Simulation summary

Calculations on hexagonal BP in P-6m2, No. 187 (started as P-6m2) with r2SCAN+rVV10 yield an energy relative to the wurtzite structure of 410.1 meV/atom.
Calculations on zinc-blende GaN with DFT (PBEsol) (remark: doubtful: it includes the strain energy of another functional's geometry) yield an energy relative to the wurtzite structure of 5.85 meV/atom.
With GFN1-xTB (tight binding), we obtain for zinc-blende GaP an energy relative to the wurtzite structure of -8.07 meV/atom.
With PET-OMat-S (machine-learned potential), we obtain for layered hexagonal AlN in P63/mmc (started as P63/mmc) an energy relative to the wurtzite structure of 114.6 meV/atom.
Calculations on cubic MgTe in F-43m, No. 216 with PET-OMat-S+D3(BJ) (machine-learned potential) yield an energy relative to the wurtzite structure of 1.73 meV/atom.
Calculations on hexagonal CdSe in P-6m2, No. 187 with WC (remark: doubtful: it includes the strain energy of another functional's geometry) yield an energy relative to the wurtzite structure of 270.0 meV/atom.
With GFN1-xTB (tight binding), we obtain for InN in P-6m2 an energy relative to the wurtzite structure of 388.9 meV/atom.
With r2SCAN meta-GGA, we obtain for zinc-blende BeO (remark: doubtful: it includes the strain energy of another functional's geometry) an energy relative to the wurtzite structure of 7.84 meV/atom.
Calculations on AlP in P-6m2 with LDA (VWN) (remark: doubtful: it includes the strain energy of another functional's geometry) yield an energy relative to the wurtzite structure of 418.8 meV/atom.
Calculations on SC16 AlAs with SCAN yield an energy relative to the wurtzite structure of 166.7 meV/atom.
With WC, we obtain for orthorhombic InSb in Immm, No. 71 (remark: doubtful: it includes the strain energy of another functional's geometry) an energy relative to the wurtzite structure of 38.38 meV/atom.
With r2SCAN meta-GGA, we obtain for rock-salt CdS an energy relative to the wurtzite structure of 83.74 meV/atom.
With AM05, we obtain for BN in Fm-3m an energy relative to the wurtzite structure of 1652 meV/atom.
With GFN1-xTB (tight binding), we obtain for cubic AgI in F-43m, No. 216 (started as I-4m2) an energy relative to the wurtzite structure of -1.59 meV/atom.
With PET-OMAD-S (machine-learned potential), we obtain for body-centered tetragonal ZnO an energy relative to the wurtzite structure of 31.57 meV/atom.
With LAK, we obtain for monoclinic ordered Si0.5Ge0.5 in Pm, No. 6 (remark: doubtful: it includes the strain energy of another functional's geometry) an energy relative to the wurtzite structure of -28.85 meV/atom.